First-principles data

β-Si3N4 [P63/m, No. 176], P on the Si site complexed with C on the Si site (P(Si)–C(Si)), in the q = -3 charge state by r²SCAN (remark: such values missed their lab check) → nitrogen 1s initial-state core-level shift (CLS) in binding energy with respect to the pristine crystal, for the one atom with the lower value among 2 inequivalent types 1.7 Å from the center of the defect -1.24 eV, N 1s BE shift vs. defect-free bulk in the initial-state approximation (single atom 1.7 Å from the defect centre, higher-valued of 2 environments at this distance) -1.12 eV, N 1s binding energy shift relative to defect-free bulk in the initial-state approximation (single atom 1.8 Å from the defect centre) -2.91 eV, nitrogen 1s initial-state core-level shift (CLS) in binding energy with respect to the pristine crystal, for the one atom with the lower value among 2 inequivalent types 2.4 Å from the center of the defect -0.70 eV, N 1s BE shift vs. defect-free bulk in the initial-state approximation (single atom 2.4 Å from the defect centre, higher-valued of 2 environments at this distance) -0.52 eV, Si 2p binding energy shift relative to defect-free bulk in the initial-state approximation (single atom 2.5 Å from the defect centre) -1.20 eV